Formula  Space group  Functional  Result
Fe₃AlO₆  R3, #146  r2SCAN+U  largest atomic magnetic moment 3.93 μB; magnetisation μ_0M 0.60 T; energy of the lowest non-ferromagnetic order relative to the ferromagnetic state -163 meV per magnetic atom
Rb₂FeTiO₄  I-4, #82  r2SCAN+U  largest atomic magnetic moment 3.33 μB; magnetisation μ_0M 0.00 T; energy of the lowest non-ferromagnetic order relative to the ferromagnetic state -3.4 meV per magnetic atom
Ca₃CdCr₈O₁₆  P-4m2, #115  r2SCAN+U  largest atomic magnetic moment 2.50 μB; magnetisation μ_0M 0.86 T; energy of the lowest non-ferromagnetic order relative to the ferromagnetic state 2 meV per magnetic atom
InNbI₆  R-3, #148  r2SCAN+rVV10  largest atomic magnetic moment 1.21 μB; magnetisation μ_0M 0.00 T; energy of the lowest non-ferromagnetic order relative to the ferromagnetic state -44 meV per magnetic atom
TaMnFe₄  F-43m, #216  r2SCAN  largest atomic magnetic moment 3.61 μB; magnetisation μ_0M 1.78 T; absolute spin polarisation at the Fermi level 3 %; energy of the lowest non-ferromagnetic order relative to the ferromagnetic state 163.4 meV per magnetic atom
GdTa₄Os₅  P2/m, #10  r2SCAN  largest atomic magnetic moment 7.10 μB; magnetisation μ_0M 0.50 T; absolute spin polarisation at the Fermi level 10 %; energy of the lowest non-ferromagnetic order relative to the ferromagnetic state 0.0 meV per magnetic atom
Rb2OsSbO6  Fm-3m  r2SCAN  largest atomic magnetic moment 1.32 μB; magnetisation μ_0M 0.00 T; absolute spin polarisation at the Fermi level 0.0 %; energy of the lowest non-ferromagnetic order relative to the ferromagnetic state -53.2 meV per magnetic atom
sodium trifluoromanganate  Pm-3m, #221  r2SCAN+U  largest atomic magnetic moment 4.20 μB; magnetisation μ_0M 0.00 T; energy of the lowest non-ferromagnetic order relative to the ferromagnetic state -39 meV per magnetic atom